First-principles data

SrZn in #166; DFT-r2SCAN; DOS within ~0.2 eV of E$_F$: 0.847 states/eV per atom; mean carrier speed at the Fermi energy: 4.101 10⁵ m/s; direction-averaged Drude plasma frequency: 4.083 eV; unscreened plasma energy in the basal plane: 4.180 eV; free-carrier plasma energy in the c direction: 3.883 eV; mean ρ$_0$ × λ over crystal directions: 16.09 10⁻¹⁶ Ω m²
Ti4WC4 in I4/m; DFT-PBEsol; DOS within ~0.2 eV of E$_F$: 0.429 states/eV per atom; modulus of rigidity (Hill average): 157.9 GPa; E$_{VRH}$: 389.2 GPa; single-crystal elastic constant C11: 514.4 GPa; single-crystal elastic constant C12: 97.26 GPa; single-crystal elastic constant C13: 129.0 GPa
La2ZrTaGe2 in Immm; optB88-vdW; DOS within ~0.2 eV of E$_F$: 1.011 states/eV per atom
Ir$_2$NiGa in #123; DFT-HSE06; DOS within ~0.2 eV of E$_F$: 0.513 states/eV per atom; mean carrier speed at the Fermi energy: 4.248 10⁵ m/s; modulus of rigidity (Hill average): 107.9 GPa; E$_{VRH}$: 286.7 GPa; single-crystal elastic constant C11: 475.2 GPa; single-crystal elastic constant C12: 120.4 GPa
WTaPd$_4$ in #123; DFT-r2SCAN; DOS within ~0.2 eV of E$_F$: 0.700 states/eV per atom; direction-averaged Drude plasma frequency: 6.090 eV; unscreened plasma energy in the basal plane: 6.695 eV; free-carrier plasma energy in the c direction: 4.649 eV; mean ρ$_0$ × λ over crystal directions: 7.999 10⁻¹⁶ Ω m²; in-plane ρ$_0$ × λ (⊥ c): 6.763 10⁻¹⁶ Ω m²
Zn2Al in Cmmm; SG4; DOS within ~0.2 eV of E$_F$: 0.294 states/eV per atom
YPtAuAg in I-4m2, +1% uniaxial strain along [001], other dimensions held; DFT (LDA); DOS within ~0.2 eV of E$_F$: 0.312 states/eV per atom; mean carrier speed at the Fermi energy: 6.325 10⁵ m/s; E$_{strain}$: 1.186 meV atom⁻¹; uniaxial stress (+ tensile, − compressive): 2.246 GPa
Sc$_4$AsP$_2$Te in #65; WC; DOS within ~0.2 eV of E$_F$: 0.255 states/eV per atom
LiTiCu$_4$ in #216; LAK; DOS within ~0.2 eV of E$_F$: 0.692 states/eV per atom
PdNi$_2$Ga in #123, (110) in-plane biaxial strain of +0.8%; AM05; DOS within ~0.2 eV of E$_F$: 0.963 states/eV per atom; mean carrier speed at the Fermi energy: 2.483 10⁵ m/s; near-E$_F$ spin polarization: -40.41 %; largest local spin magnetic moment μ$_{spin}$: 0.331 μ_B; E$_{strain}$: 1.452 meV atom⁻¹; ⟨σ$_∥$⟩ (tension positive): 2.701 GPa
NbTe in #187; MS2; DOS within ~0.2 eV of E$_F$: 0.644 states/eV per atom; mean carrier speed at the Fermi energy: 4.682 10⁵ m/s
HfNi2Si2 in I4/mmm; revTPSS; DOS within ~0.2 eV of E$_F$: 0.526 states/eV per atom
BaAu$_2$InSn in #119; r2SCAN+SOC; DOS within ~0.2 eV of E$_F$: 0.435 states/eV per atom
Pt in #166; DFT-PBEsol; DOS within ~0.2 eV of E$_F$: 1.843 states/eV per atom; mean carrier speed at the Fermi energy: 3.486 10⁵ m/s; direction-averaged Drude plasma frequency: 7.411 eV; unscreened plasma energy in the basal plane: 7.848 eV; free-carrier plasma energy in the c direction: 6.446 eV; mean ρ$_0$ × λ over crystal directions: 4.303 10⁻¹⁶ Ω m²; vs observed: Pt (Fm-3m): plasma energy 6.6 eV (300 K, infrared Drude fit), plasma energy 5.1 eV; Pt (fcc, Fm-3m): plasma energy 5.15 eV (optical)
TiNiSi in P63mc; DFT-PBEsol; DOS within ~0.2 eV of E$_F$: 0.321 states/eV per atom; modulus of rigidity (Hill average): 106.0 GPa; E$_{VRH}$: 264.6 GPa; single-crystal elastic constant C11: 342.3 GPa; single-crystal elastic constant C12: 129.2 GPa; single-crystal elastic constant C13: 102.7 GPa
TaRh$_2$ in #63; optPBE-vdW; DOS within ~0.2 eV of E$_F$: 0.832 states/eV per atom
V$_2$Mo$_3$ in #166; WC; DOS within ~0.2 eV of E$_F$: 0.617 states/eV per atom
Hf$_2$OSe in #194; SCAN; DOS within ~0.2 eV of E$_F$: 0.252 states/eV per atom
Ru$_2$Al$_3$ in #139, (110) in-plane biaxial strain of -3%; OFR2; DOS within ~0.2 eV of E$_F$: 0.247 states/eV per atom; E$_{strain}$: 34.83 meV atom⁻¹; ⟨σ$_∥$⟩ (tension positive): -14.39 GPa
Hf$_3$W$_2$ in #166; DFT-HSE06; DOS within ~0.2 eV of E$_F$: 0.444 states/eV per atom; modulus of rigidity (Hill average): 86.64 GPa; E$_{VRH}$: 220.3 GPa; single-crystal elastic constant C11: 293.5 GPa; single-crystal elastic constant C12: 120.9 GPa; single-crystal elastic constant C13: 75.74 GPa
Heusler Co$_2$MnSb; DFT-PBEsol; DOS within ~0.2 eV of E$_F$: 0.730 states/eV per atom; mean carrier speed at the Fermi energy: 2.723 10⁵ m/s; near-E$_F$ spin polarization: -40.41 %; largest local spin magnetic moment μ$_{spin}$: 3.439 μ_B
ordered Ba$_{0.5}$Sr$_{0.5}$Mg$_2$InGa in #38; DFT-HSE06; DOS within ~0.2 eV of E$_F$: 0.446 states/eV per atom
Ni2PdIn in P4/mmm, on the lattice of Ni2AuIn; HSE12s; DOS within ~0.2 eV of E$_F$: 0.292 states/eV per atom; near-E$_F$ spin polarization: -3.15 %; largest local spin magnetic moment μ$_{spin}$: 0.971 μ_B
Ag6InSn in P-6m2; r2SCAN+SOC; DOS within ~0.2 eV of E$_F$: 0.291 states/eV per atom
ordered Sn$_{0.5}$Ge$_{0.5}$ in #36; DFT-r2SCAN; DOS within ~0.2 eV of E$_F$: 0.470 states/eV per atom; mean carrier speed at the Fermi energy: 9.077 10⁵ m/s; direction-averaged Drude plasma frequency: 6.612 eV; mean ρ$_0$ × λ over crystal directions: 12.11 10⁻¹⁶ Ω m²
B20 MnSi in P213; DFT-r2SCAN; DOS within ~0.2 eV of E$_F$: 0.277 states/eV per atom; near-E$_F$ spin polarization: -50.39 %; largest local spin magnetic moment μ$_{spin}$: 2.251 μ_B; vs observed: ordered moment 0.4 μB (B20, for Mn, approximate, low-temperature helical phase)
NaHfS2 in R-3m; DFT-HSE06; DOS within ~0.2 eV of E$_F$: 0.279 states/eV per atom; mean carrier speed at the Fermi energy: 7.183 10⁵ m/s; modulus of rigidity (Hill average): 41.82 GPa; E$_{VRH}$: 103.7 GPa; single-crystal elastic constant C11: 144.4 GPa; single-crystal elastic constant C12: 37.56 GPa
ThSi2-type YSi2 in I41/amd, +3% biaxial strain in the (110) plane, other dimensions held; DFT-HSE06; DOS within ~0.2 eV of E$_F$: 0.261 states/eV per atom; E$_{strain}$: 21.40 meV atom⁻¹; ⟨σ$_∥$⟩ (tension positive): 5.637 GPa
MgCu2S2Se in I-4m2; r2SCAN+D3(BJ); DOS within ~0.2 eV of E$_F$: 0.569 states/eV per atom
YRh$_2$Ga$_3$ in #191; DFT-HSE06; DOS within ~0.2 eV of E$_F$: 0.430 states/eV per atom
Si$_7$C in #115, at 10 GPa; DFT-PBEsol; DOS within ~0.2 eV of E$_F$: 0.079 states/eV per atom
MnFeSi$_8$ in #65; DFT-PBEsol; DOS within ~0.2 eV of E$_F$: 0.482 states/eV per atom; near-E$_F$ spin polarization: -10.63 %